When La6In2NO [Fm-3m] is calculated with r2SCAN+SOC, the D(E) averaged from about 0.4 eV below to about 0.4 eV above EF is 0.522 states/eV per atom.
We ran HSEsol on a neutral K interstitial in KLiHgF6 [P312] (27-atom cell) (remark: doubtful: the average over energy may be far from the value at the Fermi level itself, and can even change the other way) and found that its D(E) averaged from about 0.4 eV below to about 0.4 eV above EF is 0.449 states/eV per atom.
We ran BLYP on Sb substituting for As (5-fold site) in HfZrGe2As2 [P4mm] (1 in 8) and found that its D(E) averaged from about 0.4 eV below to about 0.4 eV above EF is 0.346 states/eV per atom.
When the neutral V_Al defect (10-fold site) in Al8Fe4Eu [I4/mmm] (26-atom cell) is calculated with DFT (PBEsol), the D(E) averaged from about 0.4 eV below to about 0.4 eV above EF is 1.110 states/eV per atom, the spin polarisation in the vicinity of the Fermi level is 23.27 %, the total magnetic moment per cell is 24.69 μB and the maximum local spin moment is 6.536 μB.
We ran HSE06 hybrid DFT on Cu substituting for Fe in FeCo2S4 [I41/amd] (1 in 4) (remark: doubtful: the cells may be in different spin or electronic states, so their differences needn't come from the stated change) and found that its D(E) averaged from about 0.4 eV below to about 0.4 eV above EF is 0.296 states/eV per atom.
We ran DFT (PBEsol) on InCu2Ce2 [P4/mbm] (remark: doubtful: the average over energy may be far from the value at the Fermi level itself, and can even change the other way) and found that its D(E) averaged from about 0.4 eV below to about 0.4 eV above EF is 3.837 states/eV per atom.
When the neutral As_Au defect in AuSrAs [P-6m2] (24-atom cell) is calculated with rMS-RPBEl, the D(E) averaged from about 0.4 eV below to about 0.4 eV above EF is 0.212 states/eV per atom.
When the Ti_V defect (8-fold site) in V5B2C [I4/mcm] (5% Ti) is calculated with DFT (PBEsol), the D(E) averaged from about 0.4 eV below to about 0.4 eV above EF is 0.531 states/eV per atom.
When the neutral V_Hf defect (site 3 of 3) in ordered Hf1.5Zr0.5CN [P4mm] (32-atom cell) is calculated with DFT (PBEsol), the D(E) averaged from about 0.4 eV below to about 0.4 eV above EF is 0.177 states/eV per atom.
When Ga2Ni8Sb [C2/m] is calculated with r2SCAN meta-GGA, the D(E) averaged from about 0.4 eV below to about 0.4 eV above EF is 0.877 states/eV per atom.
We ran OFR2 on the Ti_Si defect in tantalum disilicide [P3112] (1 in 18) and found that its D(E) averaged from about 0.4 eV below to about 0.4 eV above EF is 0.331 states/eV per atom.
We ran r2SCAN+SOC on Ni2HfSi2 [I4/mmm] and found that its D(E) averaged from about 0.4 eV below to about 0.4 eV above EF is 0.530 states/eV per atom.
We ran HSE06 hybrid DFT on AuRu2La5 [Fmmm] and found that its D(E) averaged from about 0.4 eV below to about 0.4 eV above EF is 0.741 states/eV per atom.
When the Fe_Sn defect in α-tin(II) oxide [P4/nmm] (1 in 16) is calculated with r2SCAN meta-GGA, the D(E) averaged from about 0.4 eV below to about 0.4 eV above EF is 0.025 states/eV per atom, the spin polarisation in the vicinity of the Fermi level is -11.95 %, the total magnetic moment per cell is 4 μB and the maximum local spin moment is 3.496 μB.
We ran DFT (PBEsol) on the neutral Zn_Cu defect (13-fold site) in Zn2Cu7 [P-62m] (27-atom cell) and found that its D(E) averaged from about 0.4 eV below to about 0.4 eV above EF is 0.291 states/eV per atom.
When the neutral V_Mg defect (site 4 of 4) in Y2Mg3 [P4/mmm] (40-atom cell) is calculated with r2SCAN meta-GGA, the D(E) averaged from about 0.4 eV below to about 0.4 eV above EF is 0.832 states/eV per atom.
We ran HSE06 hybrid DFT on the neutral Al_Cr defect in AlCrTiC [P-6m2] (32-atom cell) and found that its D(E) averaged from about 0.4 eV below to about 0.4 eV above EF is 0.236 states/eV per atom, its spin polarisation in the vicinity of the Fermi level is -4.33 %, its total magnetic moment per cell is 12 μB and its maximum local spin moment is 2.050 μB.
When the neutral Mg_Zn defect in Zn4Mg8Sr [C2/m] (26-atom cell) is calculated with DFT (PBEsol) (remark: doubtful), the D(E) averaged from about 0.4 eV below to about 0.4 eV above EF is 0.386 states/eV per atom.
We ran HSE06 hybrid DFT on the Ga_B defect in RuNb2B2 [P4/mnc] (1 in 16) and found that its D(E) averaged from about 0.4 eV below to about 0.4 eV above EF is 0.398 states/eV per atom.
We ran optB88-vdW on the Ga_Zn defect (site 2 of 3) in SnIn3Zn4Ba2 [C222] (1 in 12) and found that its D(E) averaged from about 0.4 eV below to about 0.4 eV above EF is 0.394 states/eV per atom.
We ran HSE06 hybrid DFT on Cd substituting for Ga in TaPt9Ga2 [P4/mmm] (1 in 8) and found that its D(E) averaged from about 0.4 eV below to about 0.4 eV above EF is 0.356 states/eV per atom.
We ran r2SCAN+rVV10+SOC on the Mg_Ti defect in ordered Zr0.5Ti0.5Te2 [P2/m] (1 in 4) and found that its D(E) averaged from about 0.4 eV below to about 0.4 eV above EF is 0.292 states/eV per atom.
When the Ba_La defect in OsLaRb2O6 [Fm-3m] (1 in 4) is calculated with HSE06 hybrid DFT, the D(E) averaged from about 0.4 eV below to about 0.4 eV above EF is 0.238 states/eV per atom.
When TaNb7 [I4/mmm] is calculated with MS0, the D(E) averaged from about 0.4 eV below to about 0.4 eV above EF is 1.405 states/eV per atom.
When Al8Cr4Yb [I4/mmm] is calculated with HSE06 hybrid DFT, the D(E) averaged from about 0.4 eV below to about 0.4 eV above EF is 0.466 states/eV per atom.
When the Re_Mo defect in moly disilicide [Pnma] (25% Re) is calculated with MS-B86bl, the D(E) averaged from about 0.4 eV below to about 0.4 eV above EF is 0.198 states/eV per atom.
When the neutral As_i defect in AuAsTe [Pnma] (24-atom cell) is calculated with DFT (PBEsol), the D(E) averaged from about 0.4 eV below to about 0.4 eV above EF is 0.323 states/eV per atom.
When the Fe_Co defect (site 1 of 2) in Co3Mo [I4/mmm] (6.67% Fe) is calculated with DFT (PBEsol), the D(E) averaged from about 0.4 eV below to about 0.4 eV above EF is 1.135 states/eV per atom, the spin polarisation in the vicinity of the Fermi level is -12.34 %, the total magnetic moment per cell is 8.561 μB and the maximum local spin moment is 1.772 μB.
When a neutral Cu vacancy (6-fold site) in YCu7O12 [Im-3] (40-atom cell) is calculated with DFT (PBEsol), the D(E) averaged from about 0.4 eV below to about 0.4 eV above EF is 0.479 states/eV per atom.
We ran rev-vdW-DF2 on PdF5 [C2/c] and found that its D(E) averaged from about 0.4 eV below to about 0.4 eV above EF is 0.913 states/eV per atom.
We ran SOGGA11 on the neutral Hf_i defect in TaHf3Se8 [P-3m1] (36-atom cell) and found that its D(E) averaged from about 0.4 eV below to about 0.4 eV above EF is 0.265 states/eV per atom.
We ran DFT (PBEsol) on Cu2PtAgIr8 [Imm2] and found that its D(E) averaged from about 0.4 eV below to about 0.4 eV above EF is 1.211 states/eV per atom, its shear modulus (VRH average) is 102.1 GPa, its aggregate Young's modulus Y (VRH) is 275.6 GPa, its highest Gamma-point phonon wavenumber of the calculated cell is 228.1 cm^-1, its excess enthalpy over a mechanical mixture of Amm2 Ir4AgCu and Amm2 Ir4PtCu is -0.882 meV per atom and its isotropic Poisson ratio (VRH) is 0.349.